Computed values

| crystal | theory | N–H bond length in the adsorbate [Å] |
|---|---|---|
| Ti(NH)F2 adsorbed on N/Ti-terminated TiN(100) | rev-vdW-DF2 | 1.02 |